Simulation summary

## Mg3Rh2F12 (P-421m)
r²SCAN results
B0: 88 GPa

## Mg2GeTe4 (Pnma)
r2SCAN+rVV10 results
ΔHf: -0.59 eV per atom